First-principles data

cinnabar-type CdTe [P3121], Ni substituting for Cd, 1 in 12
functional: r2SCANh
remark: doubtful
calculated largest energy gap near the Fermi level: 0.874 eV
calculated HOMO-LUMO energy gap ΔE_HL: 0.874 eV
experimental value: undoped CdTe (phase not stated): band gap 1.5 eV (bulk crystal)

SrSiO3 [Pm-3m], Gd substituting for Sr, 1 in 8
functional: DD-PBE0
calculated largest energy gap near the Fermi level: 4.836 eV
calculated HOMO-LUMO energy gap ΔE_HL: 0.000 eV

rocksalt gallium mononitride, aluminum replacing gallium (Al_Ga), Al doping level: 6.25%
functional: HSE06
calculated largest energy gap near the Fermi level: 2.031 eV
calculated HOMO-LUMO energy gap ΔE_HL: 2.031 eV
experimental value: undoped GaN (wurtzite, P63mc): band gap 3.4 eV (at Γ)

In2BP3 [I-4m2, tetragonal]
functional: HSE06
calculated largest energy gap near the Fermi level: 1.041 eV
calculated HOMO-LUMO energy gap ΔE_HL: 1.041 eV

Cd4Hg3Se2Te5 [P1]
functional: HISS+SOC
calculated largest energy gap near the Fermi level: 0.646 eV
calculated HOMO-LUMO energy gap ΔE_HL: 0.646 eV

InGa6P2As5 [Cm, monoclinic], neutral gallium-on-phosphorus antisite defect (Ga_P) (next to 2 Ga and 2 In), simulation box of 28 atoms
functional: HSE06
calculated largest energy gap near the Fermi level: 0.334 eV
calculated HOMO-LUMO energy gap ΔE_HL: 0.000 eV

calcium metagermanate perovskite [Pnma, orthorhombic], selenium replacing oxygen (Se_O) (4-fold site), 1 out of 24
functional: B1WC
calculated largest energy gap near the Fermi level: 2.493 eV
calculated HOMO-LUMO energy gap ΔE_HL: 2.493 eV

HMnCl3 [P-1, triclinic], neutral chlorine vacancy (V_Cl) (site 2 of 3), simulation box of 30 atoms
functional: rVV10
remark: not the ground state; doubtful: this method may have relaxed the cell to another structure than the given one
calculated largest energy gap near the Fermi level: 1.351 eV
calculated HOMO-LUMO energy gap ΔE_HL: 0.059 eV

Mg2FeTaO6 [R3, rhombohedral], chlorine replacing oxygen (Cl_O) (site 1 of 2), Cl doping level: 2.38%
functional: HSE06
remark: not the ground state
calculated largest energy gap near the Fermi level: 1.473 eV
total spin magnetic moment of the cell: 34 Bohr magnetons
maximum spin magnetic moment on a single atom: 4.137 Bohr magnetons

ZnGa4GeN6 [Cm], neutral Ge-on-N antisite (site 3 of 4), 36-atom cell
functional: HSE06
calculated largest energy gap near the Fermi level: 0.514 eV
calculated HOMO-LUMO energy gap ΔE_HL: 0.514 eV
total spin magnetic moment of the cell: 1 Bohr magnetons
maximum spin magnetic moment on a single atom: 0.232 Bohr magnetons

BiAs3Se6 [P21/m]
functional: HSE06
calculated largest energy gap near the Fermi level: 0.964 eV
calculated HOMO-LUMO energy gap ΔE_HL: 0.964 eV

InGaBP3 [Imm2]
functional: HSE06
calculated largest energy gap near the Fermi level: 1.123 eV
calculated HOMO-LUMO energy gap ΔE_HL: 1.123 eV